Calculated properties

Task: estimate the transition-state theory on optB88-vdW//r2SCAN+rVV10 result for the reaction MoOCl4 → MoOCl4* (with its Mo=O added across a bond of the surface's Si, which opens) on (101) face of α-cristobalite (SiO₂) bearing 4.9 silicon–hydrogen bonds per square nanometer (1.63 nm² cell, gas at 10 Pa) (remark: r2SCAN+rVV10 missed its lab check on sticking probabilities; the product can fall back, so it assumes a further step that takes 1 s; with estimated vibrations).
Answer: log10 of the net turnover frequency in s⁻¹ at 150 °C, neglecting competing reactions -18.9, log10 of the net turnover frequency in s⁻¹ at 250 °C, neglecting competing reactions -17.9, log10 of the net turnover frequency in s⁻¹ at 350 °C, neglecting competing reactions -17.2 and log10 of the net turnover frequency in s⁻¹ at 450 °C, neglecting competing reactions -16.7